{"formula": "Nb2WMo6(100)", "sg": "C2/m, #12", "case": "12.1 Å thick", "xc": "MACE-MPA-0 (machine-learned potential)", "surface energy γ [J/m²]": 3.16}
{"formula": "CaPb2Te3(010)", "sg": "Immm, #71", "case": "12.8 Å thick", "xc": "vdW-DF3-opt1", "remark": "doubtful: it includes the strain energy of another functional's geometry", "surface energy γ [J/m²]": 0.34}
{"formula": "Au3Cu2Ge", "sg": "P4/mmm", "case": "(110) surface, 4.4 Å film", "xc": "r2SCAN+SOC", "remark": "doubtful: it includes the strain energy of another functional's geometry", "surface energy γ [J/m²]": 0.97}
{"formula": "MgNi3(0001)", "sg": "P63/mmc, #194", "case": "8.2 Å thick", "xc": "DFT (PBEsol)", "surface energy γ [J/m²]": 1.82}
{"formula": "AuNiBi2(10-10)", "sg": "P-3m1, #164", "case": "15.0 Å thick", "xc": "HSE06 hybrid DFT", "remark": "doubtful: it includes the strain energy of another functional's geometry", "surface energy γ [J/m²]": 0.54}
{"formula": "Au3Ge2(100)", "sg": "P-1, #2", "case": "14.7 Å thick", "xc": "BEEF-vdW", "remark": "doubtful: it includes the strain energy of another functional's geometry", "surface energy γ [J/m²]": 0.46}
{"formula": "InBP2(11-20)", "sg": "R3m, #160", "case": "9.1 Å thick", "xc": "DFT (PBEsol)", "surface energy γ [J/m²]": 0.09}
{"formula": "Ba2Bi2O2Te3(010)", "sg": "C2/m, #12", "case": "8.7 Å thick", "xc": "DFT-LDA", "remark": "doubtful: it includes the strain energy of another functional's geometry", "surface energy γ [J/m²]": 0.62}
{"formula": "Sc2C", "sg": "P-3m1", "case": "(10-10) surface, 14.2 Å film", "xc": "DFT (PBEsol)", "remark": "doubtful: the cells may differ in a second way, such as a distortion that only some of them made, so their differences needn't come from the stated change", "surface energy γ [J/m²]": 1.64}
{"formula": "Zr2Mo3Si4(010)", "sg": "P21/c, #14", "case": "10.1 Å thick", "xc": "MACE-MPA-0 (machine-learned potential)", "surface energy γ [J/m²]": 2.39}
{"formula": "Ir5Al6(001)", "sg": "Immm, #71", "case": "6.3 Å thick", "xc": "r2SCAN+rVV10", "surface energy γ [J/m²]": 2.19}
{"formula": "K4HgP2", "sg": "R-3m", "case": "(11-20) surface, 11.2 Å film", "xc": "WC", "remark": "doubtful: it includes the strain energy of another functional's geometry", "surface energy γ [J/m²]": 0.37}